Al on Zr's site in monoclinic ZrO2 (P21/c) (charge -1, atom: Zr with 7 O at 2.06 to 2.31 Å, 3.6 Å from the defect) was studied in r²SCAN ΔSCF (remark: such values missed their lab check, which had only other elements), where its Zr 3d BE shift vs. pristine crystal equals -0.38 eV, its initial-state Zr 3d binding-energy shift with respect to the pristine crystal equals -0.38 eV and its final-state contribution to the Zr 3d core-level shift relative to the perfect crystal equals 0.00 eV.